Calculated properties

harmonic transition-state theory on RPBE//rev-vdW-DF2 predicts that *MoO(CH$_3$)F$_3$ + *H → *MoOF$_3$ + *CH$_4$ on Mo(110) (remark: only an estimate, as no saddle converged) has a lg(k$_f$/s⁻¹) at 200 °C, site-normalised, unit coverages of 0.9, a lg(k$_f$/s⁻¹) at 300 °C, site-normalised, unit coverages of 3.3, a lg(k$_f$/s⁻¹) at 400 °C, site-normalised, unit coverages of 5.0 and a log10 of the backward rate constant in site⁻¹ s⁻¹ at 300 °C and unit coverages of -4.5.

harmonic transition-state theory on optB88-vdW//rev-vdW-DF2 predicts that *CH$_2$C(O)CHC(CH$_2$)O + *O → *CH$_2$C(O)CHC(CH)O + *OH on Ru(0001) (remark: the same calculation in rev-vdW-DF2 missed its lab check on barriers) has a lg(k$_f$/s⁻¹) at 200 °C, site-normalised, unit coverages of -6.8, a lg(k$_f$/s⁻¹) at 300 °C, site-normalised, unit coverages of -3.3, a lg(k$_f$/s⁻¹) at 400 °C, site-normalised, unit coverages of -0.8 and a log10 of the backward rate constant in site⁻¹ s⁻¹ at 300 °C and unit coverages of 6.6.